Simulation summary

formula	symmetry	system	measured	functional	remark	result
Ag$_{2}$ZnSnS$_{4}$	Pc	+1.5% biaxial strain in the (001) plane	-	PET-MAD-S 1.6 (machine-learned potential)	without LO-TO splitting	highest zone-center phonon frequency 331 cm⁻¹
CaLaAu$_{2}$As$_{2}$	P-3m1	-	-	SevenNet-0 (machine-learned potential)	-	bulk modulus 70 GPa
Ba2LaRuO6	P-1	at a pressure of 4 GPa	-	r2SCAN meta-GGA	not the ground state; without LO-TO splitting	highest zone-center phonon frequency 765 cm⁻¹
Cu$_{2}$ZnSiSeSTe$_{2}$	Cm	-	-	DFT (PBEsol)	without LO-TO splitting	highest zone-center phonon frequency 414 cm⁻¹
Li$_{2}$HfP$_{2}$	P-3m1	-	-	RPA@r²SCAN	-	formation energy -1.01 eV per atom
CaMgPH	P4/nmm	-	-	LDA+SOC	-	formation energy -0.86 eV per atom
LaSi$_{2}$	P6$_{3}$mc	-	-	optB88-vdW	-	volume 23.3 Å³ per atom
ZnZr$_{3}$	P-6m2	-	-	r2SCAN meta-GGA	-	density of states within about 0.2 eV of the Fermi level 0.981 states/eV per atom; mean Fermi velocity 3.234 10⁵ m/s; Drude plasma energy (mean over directions) 4.116 eV; Drude plasma energy (in the basal plane) 4.410 eV; Drude plasma energy (along c) 3.454 eV; resistivity times mean free path, ρλ (mean over directions) 11.48 10⁻¹⁶ Ω m²
Rb$_{2}$NaCaF$_{6}$	Fm-3m	at 6 GPa	-	HSE12s	-	calculated band gap 0.00 eV
α-Sn	Fd-3m	+1.5% biaxial strain in the (001) plane	unstrained Sn (I41/amd): thermal conductivity = 62.2 W/(m K) (solid metal), thermal conductivity = 51.8 W/(m K) (single crystal, along c, 298 K); unstrained Sn (β, I41/amd): thermal conductivity = 74 W/(m K) (single crystal, in the basal plane, 298 K)	DFT (PBEsol)	-	mean lattice thermal conductivity at 300 K 17.63 W/(m K); lattice thermal conductivity across the c axis at 300 K 18.54 W/(m K); lattice thermal conductivity along the c axis at 300 K 15.79 W/(m K); mean lattice thermal conductivity at 300 K with a single isotope of each element 18.46 W/(m K)
CaO	P6$_{3}$/mmc	+1.5% biaxial strain in the (0001) plane	-	r2SCAN meta-GGA	-	strain normal to the (0001) plane -0.267 %
Na$_{2}$GeCl$_{4}$	Cmmm	-	-	DFT (PBEsol)	-	bulk modulus 17 GPa
CdIn$_{2}$SiO$_{6}$	R3	+1.5% biaxial strain in the (0001) plane	-	EV93	-	mean electronic relative permittivity 4.387; long-wavelength refractive index (mean over directions) 2.095; birefringence (extraordinary less ordinary index) -0.073
ordered Zn$_{0.5}$Cd$_{0.5}$Sb$_{2}$	Pc	-	-	DFT-LDA	-	volume 31.9 Å³ per atom
OsPt$_{5}$	Cmmm	-	-	r2SCAN meta-GGA	-	density of states within about 0.2 eV of the Fermi level 1.234 states/eV per atom
BeZn4Se2Te3	Cm	at 3 GPa	-	HSE06 hybrid DFT	-	calculated band gap 2.27 eV
LuInSe$_{2}$	R-3m	-	-	PET-OMat-S (machine-learned potential)	-	bulk modulus 39 GPa
TiPd2In	Fm-3m	-	-	DFT-LDA	-	density of states within about 0.2 eV of the Fermi level 0.812 states/eV per atom; mean Fermi velocity 2.982 10⁵ m/s; shear modulus (Hill average) 30.89 GPa; Young's modulus (Hill average) 87.64 GPa; elastic constant C11 188.1 GPa; elastic constant C12 175.2 GPa
Fr$_{2}$S$_{3}$	Cmc2$_{1}$	-	-	r2SCAN meta-GGA	-	mean electronic relative permittivity 3.599; long-wavelength refractive index (mean over directions) 1.897
Hf$_{4}$CF$_{3}$	Pm-3m	-	-	SevenNet-l3i5 (machine-learned potential)	-	longitudinal speed of sound in a polycrystal 4.104 km/s; transverse speed of sound in a polycrystal 1.546 km/s; elastic Debye temperature 222.2 K
MAX-phase Hf$_{2}$SnN	-	-	-	DFT (PBEsol)	-	formation energy -1.15 eV per atom
MgCd$_{2}$Zn$_{2}$O$_{5}$	R3m	-2% biaxial strain in the (10-10) plane	-	HSE06 hybrid DFT	-	lattice constant a 3.389 Å; lattice constant c 41.07 Å; density 5.736 g/cm³; mean distance to the nearest neighbour 1.992 Å; shortest distance from Cd to its first shell of neighbours 2.132 Å; longest distance from Cd to its first shell of neighbours 2.176 Å
As$_{2}$O$_{3}$	Fdd2	-	As2O3 (monoclinic, P21/c): band gap = 4.0 eV	DSH	-	calculated smallest direct gap 6.668 eV
MnCoTe	F-43m	-3% uniaxial strain along [111]	-	HSE06 hybrid DFT	-	density of states within about 0.2 eV of the Fermi level 0.316 states/eV per atom; spin polarisation near the Fermi level 93.73 %; largest spin moment on one atom 4.163 μB